short-circuited TiN(111)/Pca2_1-Hf0.5Zr0.5O2(001)/TiN(111) heterostructure with each electrode terminated by its Ti plane, 8 cation planes thick, ordered alloy, rock-salt TiN strained to fit the film, single domain, polarization counted from cubic fluorite, with Ga in place of all the outermost cations and 1/2 O removed for each outermost cation at its top interface, polarized toward the top interface | r²SCAN+rVV10 (remark: not checked against measurements; an interface reacted) | out-of-plane zero-field polarization of the structure in the film's middle (counted from cubic fluorite): 59.9 μC/cm² | electric displacement field in the film's middle: 61.4 μC/cm² | out-of-plane strain in the film's middle (relative to the bulk at the same in-plane lattice): -0.2 %
bare Cu(111), C atom (bonded to 3 H and Si) of intact adsorbed SiMe(OMe)3, coverage 1.14 per nm² | PBEsol ΔSCF on r²SCAN+rVV10 geometries (remark: not checked against measurements; the hole is probably overscreened in this small cell) | core-level C 1s binding-energy shift (relative to C bonded to 3 H and Si in gaseous SiMe(OMe)3, after adding the adsorbate-free surface's work function): -0.06 eV
the fourth intermediate in the aqueous cleavage of the Si-N bond of Si(CH3)(NH2)2-NHSiH3 (a cluster model of SiCN) by two HF, 3 further explicit waters, etchant at 1 mol/L, its parts already together, associative path; at this point: adduct | ωB97M-V/SMD//B3LYP-D4 | Si-N Wiberg bond order (bond to the leaving group): 0.44 | intrinsic atomic orbital charge on the central Si: 1.75 e | intrinsic atomic orbital charge on the leaving N: -0.96 e
polar orthorhombic (Pca21) HfO2 with Al on 12.5% of the cation sites and Mo on 6.25% of the cation sites, stress-free, one quasi-random Hf26Al4Mo2O64 cell, uniform polarization reversal through the tetragonal structure | r²SCAN+rVV10 (remark: not checked against measurements; the tetragonal structure is distorted) | energy of the reversed state relative to the start, with the dopants left in place: -13.1 meV per formula unit | spontaneous polarization (half the charge switched along c): 39.0 μC/cm²
gaseous ScCl2(OSiMe3)⁺, doublet, cation of: dichloro(trimethylsiloxo)scandium | ωB97X-D3(BJ) | shortest Sc-Cl distance (center to ligand): 2.245 Å | longest Sc-Cl distance (center to ligand): 2.263 Å | Sc-O distance: 1.926 Å | Cl-Sc-Cl angle: 123 degrees | smallest Cl-Sc-O angle: 106 degrees | largest Cl-Sc-O angle: 116 degrees
gaseous Nb(NMe2), name: (dimethylamido)niobium | binary-encounter-Bethe (BEB) theory on G0W0 levels//ωB97X-D3(BJ) (remark: not checked against measurements) | electron-impact ionization rate coefficient (Maxwellian electrons, kT = 2 eV): 2.9e-15 m³/s | electron-impact ionization rate coefficient (Maxwellian electrons, kT = 3 eV): 1.2e-14 m³/s | electron-impact ionization rate coefficient (Maxwellian electrons, kT = 5 eV): 4.7e-14 m³/s | electron-impact ionization rate coefficient (Maxwellian electrons, kT = 10 eV): 1.6e-13 m³/s
SiC [P6_3mc, no. 186], C recoil, 4H polytype, PKA on one of the inequivalent sites with 4 Si nearest neighbors, 192-atom supercell at 0 K, recoil along [0.45 0.55 -1 0.12], 26° from the direction to a bonded neighbor, impact parameter 0.8 Å with the C atom 3.0 Å ahead, single trajectory at a PKA energy of 51.4 eV | r²SCAN molecular dynamics | time of the highest potential energy: 59.7 fs | distance of the struck atom from its site (at the highest potential energy): 3.00 Å | closest C-C approach in the cell: 1.23 Å | closest C-Si approach in the cell: 1.14 Å | closest Si-Si approach in the cell: 1.90 Å
Ga-Zn-O in the amorphous phase (Ga:Zn at. ratio 1:5), Zn atom (neighbours O at 1.94, 1.96 and 2.02 Å; H at 1.73 Å; nearest metal Zn at 2.89 Å; 1.73 Å from the defect) at an O vacancy holding two H (charge +2; as one H on metal and a hydroxyl; the missing O was bonded to 4 Zn; nearest metals Zn at 1.9 Å, Zn at 2.0 Å, Zn at 2.4 Å, Zn at 2.7 Å and Zn at 3.5 Å) | r²SCAN ΔSCF (remark: not checked against measurements; a learned potential made the glass; without the cell's charged background, about 0.2 eV higher per unit of positive charge) | core-level Zn 2p binding-energy shift (relative to its element's mean in the defect-free film): 0.34 eV
orthorhombic Sb2Se3, Pt-for-Sb substitution, Wyckoff position 4c, coordinated by 6 Se at an average distance of 2.95 Å, most favourable growth conditions, Δμ_Pt = -0.86 eV and Δμ_Sb = -0.37 eV relative to the elemental phases | r²SCAN+rVV10 with HSE06 band edges (remark: not checked against measurements) | formation energy with Fermi level at valence band top (charge -3): 4.16 eV | formation energy with Fermi level in mid gap: 1.05 eV
In-Zn-O in the amorphous phase (In:Zn at. ratio 5:1), In atom (with a share of the trapped electrons; neighbours O at 2.14, 2.18, 2.23, 2.32 and 2.45 Å; nearest metal In at 3.03 Å; 2.69 Å from the defect) at interstitial H (charge -1; as a hydroxyl; nearest metals In at 2.6 Å, In at 2.7 Å, In at 2.7 Å, In at 3.0 Å and In at 3.1 Å) | r²SCAN ΔSCF (remark: not checked against measurements; a learned potential made the glass; it may ionize in a larger cell; metals trap two of the electrons, and in HSE06 such forms are almost never as stable as charge +1; includes a lasting rearrangement of the glass; without the cell's charged background, about 0.2 eV higher per unit of positive charge) | core-level In 3d binding-energy shift (relative to its element's mean in the defect-free film): -0.55 eV
aqueous cleavage of the Si-Si bond of SiHF-Si on an edge of a ten-atom cage cut from silicon and capped with H, as on a (100) face (a cluster model of silicon) by acid hydrolysis with H3O⁺, plus 3 explicit H2O, etchant conc. 1 M, proceeding directly with no adduct on a path other than the lowest found | ωB97M-V/SMD//B3LYP-D4 (remark: this method missed its lab check; probably too high, as the hydronium must stay beside the bond) | Gibbs energy barrier at 25 °C (largest rise from the reactants or any minimum reached first): 150.2 kJ/mol
cubic ZnS (F-43m) with a 6.25% Br fraction on the S sublattice (1.6×10²¹ cm⁻³), neutral dopants in a periodic supercell, undoped r2SCAN lattice parameters, without SOC | TASK on r²SCAN geometries (remark: the same calculation in HSE06 missed its lab check) | calculated change in the band gap on doping (between the host-like band edges): -0.121 eV
Ta [Im-3m, no. 229], N–vacancy complex | PBEsol on rescaled r²SCAN geometries (remark: not checked against measurements) | log10 of the vacancies per host atom needed to trap half of the N (100 °C): -6.0 | log10 of the vacancies per host atom needed to trap half of the N (400 °C): -3.7 | log10 of the vacancies per host atom needed to trap half of the N (800 °C): -2.7
InP [F-43m, no. 216], ordered Al-for-In substitution (1 per 8 In sites), modeled as electrically neutral In7AlP8 in a F-43m cell | r2SCAN meta-GGA | mean lattice constant a (of the host's cell): 5.850 Å
CdSe [F-43m, no. 216], decohesion between adjacent (110) planes, cleaved between atomic layers 2.17 Å apart, each surface terminated by both Cd and Se | r2SCAN meta-GGA (remark: on a k-mesh that may miss the band edges) | calculated band gap (at a rigid opening of 0.15 Å): 1.00 eV | calculated band gap (at a rigid opening of 0.3 Å): 0.98 eV | calculated band gap (at a rigid opening of 0.45 Å): 0.96 eV | calculated band gap (at a rigid opening of 0.6 Å): 0.95 eV | calculated band gap (at a rigid opening of 0.8 Å): 0.93 eV | calculated band gap (at a rigid opening of 1.05 Å): 0.92 eV
gas-phase reaction Hf(CH3O)4 + PH3 → Hf(CH3O)3(PH2) + CH3OH | ωB97M-V//ωB97X-D3(BJ) (remark: this method missed its lab check on activation energies; the saddle lies below the separated products) | activation enthalpy at 298 K (from separated reactants, singlet path): 102.9 kJ/mol
In-Ga-O in the amorphous phase (In:Ga at. ratio 1:1), In atom (neighbours O at 2.10, 2.12, 2.18, 2.24, 2.26 and 2.44 Å; nearest metal Ga at 3.06 Å; 4.8 Å from the defect) at an O vacancy with one H 3.2 Å away (charge 0; as H on metal; the missing O was bonded to 1 In and 2 Ga; the metals nearest to the vacant site are In at 1.6 Å, Ga at 2.0 Å, Ga at 2.7 Å, Ga at 3.5 Å and In at 3.7 Å) | LAK on r²SCAN geometries (remark: not checked against measurements; a learned potential made the glass; the isotropic part lacks core polarization; this form is never the stable one in HSE06) | isotropic ¹¹⁵In hyperfine coupling: 39.2 MHz | principal ¹¹⁵In hyperfine value (smallest in size): 36.5 MHz | principal ¹¹⁵In hyperfine value (middle in size): 37.2 MHz | principal ¹¹⁵In hyperfine value (largest in size): 43.8 MHz
MgZnO2 in space group Pmc2₁ doped to 1.3×10²¹ cm⁻³ with Al on the Mg sublattice (6.25% of sites), periodically doped ordered alloy, neutral impurities, r2SCAN cell parameters from before doping, excluding SOC | LAK on r²SCAN geometries (remark: the same calculation in HSE06 missed its lab check) | optical effective mass along a (undoped host with as many electrons in rigid bands): 0.496 m_e | optical effective mass along b (undoped host with as many electrons in rigid bands): 0.514 m_e | optical effective mass along c (undoped host with as many electrons in rigid bands): 0.505 m_e
gaseous Ti(OtBu)4⁻, doublet, anion of: tetrakis(tert-butoxo)titanium | ωB97X-D3(BJ) | Ti-O distance (center to ligand): 1.918 Å | smallest O-Ti-O angle: 108 degrees | largest O-Ti-O angle: 110 degrees
Bi3SbTe6 [R-3m, no. 166], Mo interstitial, ordered alloy | HSE06 hybrid DFT (remark: a lower state may be missing; spin-orbit coupling matters here, and is left out; less sure for a partly filled d or f shell; a charge may not be stable; this method missed its lab check) | transition level above valence band (+3/+2): 0.53 eV | transition level below conduction band (+3/+2): 0.19 eV | transition level above valence band (+2/+1): 0.65 eV | transition level below conduction band (+2/+1): 0.07 eV | transition level above valence band (+1/0): 0.72 eV | transition level below conduction band (+1/0): 0.00 eV
In-Zn-O in the amorphous phase (In:Zn at. ratio 1:5), Zn atom (bonded to 5 O at 2.05 to 2.19 Å), defect-free, melt-quenched sample 4 | HSE06 on r²SCAN geometries (remark: such values missed their lab check; a learned potential made the glass) | quadrupole coupling C_Q of ⁶⁷Zn: 9.0 MHz
third transition state in the aqueous cleavage of the Si-N bond of SiF3-NHSiH3 (a cluster model of silicon nitride) by HF2⁻ with NH4⁺, 3 further explicit waters, etchant at 1 mol/L, its parts already together, associative path; at this point: Si-O forms | B3LYP-D4/C-PCM | Si-N distance (bond to the leaving group): 1.908 Å | magnitude of the imaginary frequency: 78 cm-1 | Si-O distance (forming bond): 3.210 Å | angle between the forming bond and the bond to the leaving group: 83 degrees
bixbyite In2O3 [Ia-3, no. 206], pair made of a Mg-for-In substitution and a Sn-for-In substitution, charge +1, spin 1/2, on the In site with 6 O at a mean 2.18 Å and the In site with 6 O at a mean 2.19 Å, about C1 symmetry, nucleus: O with 1 Mg at 2.09 Å and 2 In at 2.29 Å, with the most spin | PBEsol on HSE06 geometries | isotropic ¹⁷O hyperfine coupling a: -25.9 MHz | axial ¹⁷O hyperfine coupling b (A∥ = a + 2b): -79.1 MHz | quadrupole coupling eQVzz/h of ¹⁷O: -8.29 MHz | net spin on the atom (in its Voronoi cell): 0.540 electrons
an adatom of Re on free-standing monolayer 2H-WSe2 | HSE06 hybrid DFT | most stable charge with Fermi level in mid gap: 0.00 e | highest stable charge: 1 e | lowest stable charge: -1 e